Crystal	Symmetry	Case	Method	Remark	Result
CoNiSi (cobalt nickel silicide)	Pnma, no. 62	at 20 GPa	DFT (r2SCAN)	-	longest Co bond length in the first coordination shell 2.596 Å; relative volume variation -6.997 %
Ba2Ni3P3 (barium nickel phosphide)	Immm, no. 71	-	DFT-PBEsol	doubtful	net spin moment 0.01 Bohr magnetons per atom